DFT results

1. AlBN2 [Amm2, orthorhombic]: HSE06@PBE calculated energy band gap 4.42 eV
2. NiCu2Al3 [Fmm2]: DFT (PBE) (remark: doubtful: it includes the strain energy of another functional's geometry) heat of formation -0.15 eV/atom
3. Mg4GeSiO8 [F-43m]: PBE0 calculated energy band gap 6.60 eV
4. MoVS2Se2 [P-6m2, hexagonal], +0.75% (0001) biaxial strain: PBE+D3(BJ) average volume per atom 18.2 Å³/atom
5. ReSSe, freestanding sheet: MACE-MPA-0 (machine-learned potential) (remark: without LO-TO splitting) highest-frequency Γ mode without LO–TO splitting 298 cm⁻¹
6. Ba2SrTi2SnO9 [Cmmm, orthorhombic]: vdW-DF (remark: doubtful) CBM effective mass 1.61 m_e
7. MnBi2P2I2 [R-3m, rhombohedral], -0.5% (0001) biaxial strain: rev-vdW-DF2 calculated energy band gap 0.00 eV
8. Al5InN6 [P31m, trigonal], +1.5% (0001) biaxial strain: PBEsol+D3(BJ) E(ε) − E(0) 6.127 meV per atom, mean in-plane normal stress in the tension-positive convention 5.942 GPa
9. NiRhCuAl [F-43m, cubic]: DFT (PBEsol) (remark: doubtful) N(E) within ~0.2 eV of E_F 0.737 states/eV per atom
10. Re4As6S3 [R3m, rhombohedral], under uniaxial strain of -2% in the [11-20] direction: MACE-MPA-0 (machine-learned potential) E(ε) − E(0) 3.142 meV per atom, σ_uniaxial (tensile > 0) -2.610 GPa
11. Hf3VO8 [Pmm2, orthorhombic]: DFT (LDA) (remark: doubtful) N(E) within ~0.4 eV of E_F 0.190 states/eV per atom, spin polarisation of the electronic states near the Fermi level 96.26 %
12. ScInN2 [R-3m, rhombohedral], +2.4% (0001) biaxial strain: PET-OMAD-S (machine-learned potential) frequency of the lowest Γ-point optical mode (negative values denote imaginary frequencies) 142.1 cm⁻¹
13. Bi2TeSe [P3m1, trigonal], +2.25% (0001) biaxial strain: MACE-MPA-0+D3(BJ) (machine-learned potential) average volume per atom 32.2 Å³/atom
14. TaNbO5 [Pm, monoclinic]: DFT (r2SCAN) (remark: doubtful) CBM effective mass 0.59 m_e
15. Ti2Si3C5 [R3m, rhombohedral], under uniaxial strain of +0.8% in the [1-100] direction: SevenNet-l3i5+D3(BJ) (machine-learned potential) E(ε) − E(0) 0.499 meV per atom, σ_uniaxial (tensile > 0) 1.798 GPa
16. W2MoCrN4 [P-3m1, trigonal]: WC (remark: doubtful: it includes the strain energy of another functional's geometry) heat of formation -0.55 eV/atom
17. GaB5N6 [P-62m, hexagonal], (11-20) biaxial strain, ε_∥ = -2.4%, ε_⊥ = 0: SevenNet-0+D3(BJ) (machine-learned potential) (remark: doubtful: it relaxed to a cell whose proportions differ from the given one's by over 8%) E(ε) − E(0) 12.91 meV per atom, mean in-plane normal stress in the tension-positive convention -8.662 GPa
18. In4Ga2As3Sb3 [P3m1, trigonal]: PET-MAD-S 1.6 (machine-learned potential) elastic stiffness coefficient c44 22.64 GPa
19. SnSiGe2 [P3m1, trigonal], +1% (0001) biaxial strain: DFT (PBE) lattice constant a 4.200 Å, unit cell dimension c 6.874 Å, crystallographic density D_x 4.618 g/cm3, mean NN distance 2.543 Å, minimum first-shell distance around Si 2.535 Å, d_max from Si to its first coordination shell 2.636 Å
20. MnCo2 [P-3m1, trigonal]: PET-OMat-S (machine-learned potential) average volume per atom 10.2 Å³/atom
21. AgZn2GaO4 [P2/m, monoclinic]: DFT (PBEsol) lattice constant a 5.406 Å, b 2.958 Å, unit cell dimension c 6.244 Å, crystallographic density D_x 6.862 g/cm3, mean NN distance 2.008 Å, angle β between the conventional lattice vectors a and c 115.5 degrees
22. SnWO5 [Pmc21]: DFT (PBEsol) heat of formation -1.79 eV/atom
23. CoPd [P-6m2], +1.5% uniaxial strain along [0001]: DFT (r2SCAN) average volume per atom 13.2 Å³/atom
24. Hf2ZrNbO8 [Pmm2], +1.5% biaxial strain in the (001) plane, other dimensions held: revTPSS (remark: doubtful) N(E) within ~0.4 eV of E_F 0.249 states/eV per atom